Compound & Symmetry & Case & Method & Remark & Result \\
\hline
LaYAl2O6 & Imm2 & at 6 GPa & vdW-DF-cx & doubtful & hole effective mass (harmonic mean over directions) 1.040 m_e \\
Pb$_4$Sb$_6$S$_{13}$ & P1, No. 1 & at 1.5 GPa & r2SCAN+rVV10 & - & hole effective mass (harmonic mean over directions) 1.086 m_e \\
HgAt$_2$ & I$\bar{4}$2d, No. 122 & - & r2SCAN meta-GGA & - & hole effective mass (harmonic mean over directions) 0.414 m_e; Hill shear modulus 4.50 GPa; Young's modulus E in the Hill approximation 11.50 GPa; C11 11.56 GPa; C12 5.37 GPa \\
InAl$_7$As$_7$P & Cm, No. 8 & at 2 GPa & DFT (PBEsol) & - & hole effective mass (harmonic mean over directions) 0.264 m_e \\